DFT results

[PBEsol on rescaled r2SCAN geometries] hexagonal V2AlC (P6_3/mmc, No. 194), hydrogen at an interstitial site, preferred site, H chemical potential from H2(g) (remark: not checked against measurements): solution energy without ZPE correction = 0.08 eV, ZPE-corrected solution energy (ZPE from r2SCAN) = 0.12 eV
[r2SCAN+rVV10] amorphous H12Si108 (a-Si:H, 10 at.% H), one N2 molecule, at the minimum-energy site of one simulation cell, centre 2.77 Å from the closest atom of the guest-free glass, closest contact N···Si = 2.77 Å (remark: not checked against measurements; a learned potential made the glass; for the intact gas, which may also react with the glass): E(host + dissolved gas) − E(host) − E(free gas) = 0.43 eV, change in zero-point energy on dissolution = 0.04 eV
[RPBE on r2SCAN geometries] tetragonal TiAlN2 (I4_1/amd, No. 141), aluminum-site silicon, ordered phase of the alloy (remark: not checked against measurements): solution energy of Si relative to bulk Si and bulk Al = 2.24 eV
[DFT-r2SCAN] hexagonal Ti5Si3 (P6_3/mcm, No. 193), silver at an interstitial site (remark: not checked against measurements; it pushes an atom of Si off its site): E_sol(Ag) vs. bulk Ag = 2.58 eV
[RPBE on rescaled r2SCAN geometries] TaN (P-6m2), O trapped at a vacancy of Ta, O next to 2 Ta and 4 N, including the vacancy's formation, O taken from H2O with release of H2, removed Ta referred to the pure element (remark: not checked against measurements): solution energy without ZPE correction = 4.83 eV, ZPE-corrected solution energy (ZPE from r2SCAN) = 4.65 eV
[PBE0-D3(BJ) on r2SCAN+rVV10 geometries] FSG (SiOF) with 7 at.% F (modeled as Si36F8O68), one He atom, at the minimum-energy site of one simulation cell, centre 3.16 Å from the closest atom of the guest-free glass, closest contact He···O = 3.16 Å (remark: not checked against measurements; the glass is a bond-switching model): E(host + dissolved gas) − E(host) − E(free gas) = -0.05 eV
[PBEsol on rescaled r2SCAN geometries] cubic Mo3Al (Pm-3n, No. 223), H bound to the Mo vacancy, H coordinated by 3 Mo and 1 Al, vacancy formation energy included, H referenced to H2 gas and removed Mo to elemental Mo (remark: not checked against measurements): solution energy without ZPE correction = 2.81 eV, ZPE-corrected solution energy (ZPE from r2SCAN) = 2.87 eV
[r2SCAN+rVV10] amorphous Ta2O5, one He atom, at one cell's lowest site, centred 3.16 Å from the nearest atom of the undisturbed glass, closest contact He to O 3.16 Å (remark: not checked against measurements; a learned potential made the glass): E(host + dissolved gas) − E(host) − E(free gas) = -0.06 eV, change in zero-point energy on dissolution = 0.01 eV
[RPBE on r2SCAN geometries] hexagonal ZrB2 (P6/mmm, No. 191), ruthenium at an interstitial site (remark: not checked against measurements; may not be converged with the cell's size; it pushes an atom of B off its site): E_sol(Ru) vs. bulk Ru = 8.49 eV
[HSE06 on r2SCAN geometries] Ga_i in a-SiN:H ([H] = 20 at.%), for q = 0, averaged over cells with only the lowest-energy site of each counted (remark: not checked against measurements; the glass is a bond-switching model; the guest binds to a flaw of the glass in some cells): solution energy relative to a free Ga atom = -0.94 eV
[rev-vdW-DF2 on r2SCAN+rVV10 geometries] a-SiO2 with a low mass density, one CH4 molecule, at the minimum-energy site of one simulation cell, centre 3.25 Å from the closest atom of the guest-free glass, closest contact H···O = 2.67 Å (remark: not checked against measurements; the glass is a bond-switching model): E(host + dissolved gas) − E(host) − E(free gas) = -0.24 eV
[RPBE on r2SCAN geometries] cubic WN (Pm-3m, No. 221), nickel at an interstitial site (remark: not checked against measurements): E_sol(Ni) vs. bulk Ni = 1.80 eV
[PBEsol on rescaled r2SCAN geometries] cubic OsAl (Pm-3m, No. 221), nitrogen at an interstitial site, energetically preferred site, N with 2 Al and 4 Os neighbors, referenced to N2 gas (remark: not checked against measurements): solution energy without ZPE correction = 0.92 eV, ZPE-corrected solution energy (ZPE from r2SCAN) = 0.95 eV
[HSE06 on r2SCAN geometries] one Cu atom inserted into a silicon-rich a-SiN:H network containing 13% hydrogen, defect charge +1, E_F at mid-gap, mean over cells (lowest-energy site in each) (remark: not checked against measurements; the glass is a bond-switching model): solution energy relative to a free Cu atom = -1.75 eV
[PBEsol on rescaled r2SCAN geometries] W (Im-3m), H trapped at a vacancy, H next to 5 W, including the vacancy's formation, H taken from H2 gas (remark: not checked against measurements; it has a very soft mode at the vacancy, so its vibrations are rough): ZPE-corrected solution energy (ZPE from r2SCAN) = 2.95 eV
[DFT-r2SCAN] interstitial Al in amorphous Zr61Ni39, inserted into the largest voids, then relaxed, average over sites (remark: not checked against measurements; a learned potential made the glass): incorporation energy with respect to bulk Al = -0.55 eV
[RPBE on r2SCAN geometries] ZrN (Fm-3m), Cu on Zr's site (remark: not checked against measurements): solution energy of Cu relative to bulk Cu and bulk Zr = 3.86 eV
[HSE06 on r2SCAN geometries] interstitial Ga solute atom in organically modified silicate glass (SiCOH) with two methyl groups to every three Si, defect charge +2, E_F at mid-gap, mean over cells (lowest-energy site in each) (remark: not checked against measurements; the glass is a bond-switching model): solution energy relative to a free Ga atom = 1.79 eV
[r2SCAN+rVV10 on r2SCAN geometries] Mg_i in a-SiN:H ([H] = 20 at.%), defect charge +2, E_F at mid-gap, mean over cells (lowest-energy site in each) (remark: not checked against measurements; the glass is a bond-switching model; the guest binds to a flaw of the glass in some cells): incorporation energy with respect to bulk Mg = 0.09 eV, solution energy relative to a free Mg atom = -1.73 eV
[r2SCAN+rVV10 on r2SCAN geometries] interstitial Ru in amorphous GeSe2, defect charge +3, E_F at mid-gap, mean over cells (lowest-energy site in each) (remark: not checked against measurements; a learned potential made the glass; the guest binds to a flaw of the glass in some cells; charge or spin leaves the guest in some cells): incorporation energy with respect to bulk Ru = 2.24 eV, solution energy relative to a free Ru atom = -4.43 eV
[PBE0-D3(BJ) on r2SCAN+rVV10 geometries] a-SiCN:H with 21 at.% H (modeled as Si46N32C26H28), one Xe atom, at the minimum-energy site of one simulation cell, centre 1.7 Å from the closest atom of the guest-free glass, closest contact Xe···H = 2.56 Å (remark: not checked against measurements; the glass is a bond-switching model; bonds of the glass change; counted from a lower form of the glass): E(host + dissolved gas) − E(host) − E(free gas) = -0.35 eV
[r2SCAN on r2SCAN+rVV10 geometries] sp²-hybridized amorphous BN, one NH3 molecule, at the minimum-energy site of one simulation cell, centre 2.39 Å from the closest atom of the guest-free glass, closest contact N···B = 1.55 Å (remark: not checked against measurements; the glass is a bond-switching model; bonds of the glass change; for the intact gas, which may also react with the glass; counted from a lower form of the glass): E(host + dissolved gas) − E(host) − E(free gas) = -2.96 eV
[DFT-r2SCAN] extra antimony atom in fluorosilicate glass (SiOF) with F content of 7%, defect charge -1, E_F at mid-gap, mean over cells (lowest-energy site in each) (remark: not checked against measurements; the glass is a bond-switching model): incorporation energy with respect to bulk Sb = 4.87 eV, solution energy relative to a free Sb atom = 2.33 eV
[r2SCAN+rVV10 on rescaled r2SCAN geometries] cubic Cu (Fm-3m, No. 225), fluorine at an interstitial site, preferred site, F chemical potential from F2(g) (remark: not checked against measurements): solution energy without ZPE correction = 0.25 eV, ZPE-corrected solution energy (ZPE from r2SCAN) = 0.27 eV
[r2SCAN on r2SCAN+rVV10 geometries] BPSG (Si28B6P4O75 model, Si:B:P = 14:3:2), one H2O molecule, at the minimum-energy site of one simulation cell, centre 1.93 Å from the closest atom of the guest-free glass, closest contact H···O = 1.44 Å (remark: not checked against measurements; the glass is a bond-switching model): E(host + dissolved gas) − E(host) − E(free gas) = -0.52 eV
[PBEsol on r2SCAN geometries] cubic NiAl (Pm-3m, No. 221), nickel-site sodium (remark: not checked against measurements): solution energy of Na relative to bulk Na and bulk Ni = 3.37 eV
[r2SCAN+rVV10 on r2SCAN geometries] In atom dissolved interstitially in amorphous SiOCN with 11% H content, defect charge +3, E_F at mid-gap, mean over cells (lowest-energy site in each) (remark: not checked against measurements; the glass is a bond-switching model; the glass settled further in some cells): incorporation energy with respect to bulk In = 6.77 eV, solution energy relative to a free In atom = 4.12 eV
[DFT-r2SCAN] interstitial Mg in amorphous Ta50Si20N30, inserted into the largest voids, then relaxed, average over sites (remark: not checked against measurements; a learned potential made the glass): incorporation energy with respect to bulk Mg = 0.80 eV
[PBE0-D3(BJ) on r2SCAN+rVV10 geometries] amorphous SiOCN (hydrogen content 11 at.%, cell composition Si40O40N18C10H14), one Ar atom, at the minimum-energy site of one simulation cell, centre 2.78 Å from the closest atom of the guest-free glass, closest contact Ar···H = 2.78 Å (remark: not checked against measurements; the glass is a bond-switching model): E(host + dissolved gas) − E(host) − E(free gas) = -0.27 eV
[RPBE on r2SCAN geometries] tetragonal IrO2 (P4_2/mnm, No. 136), aluminum at an interstitial site (remark: not checked against measurements): E_sol(Al) vs. bulk Al = -0.82 eV
[PBEsol on r2SCAN geometries] an extra K atom in hydrogenated amorphous silicon carbonitride (SiCN:H) with 39% H, charge +1, Fermi level at mid-gap, mean over cells' lowest sites (remark: not checked against measurements; the glass is a bond-switching model; the glass settled further in some cells): incorporation energy with respect to bulk K = -0.70 eV, solution energy relative to a free K atom = -1.62 eV
[r2SCAN+rVV10 on rescaled r2SCAN geometries] tetragonal TiAl3 (I4/mmm, No. 139), O bound to the Ti vacancy, O coordination: 3 Al + 1 Ti, vacancy E_f included, O ref.: H2O with H2 evolved, Ti ref.: pure element (remark: not checked against measurements): solution energy without ZPE correction = 1.85 eV, ZPE-corrected solution energy (ZPE from r2SCAN) = 1.62 eV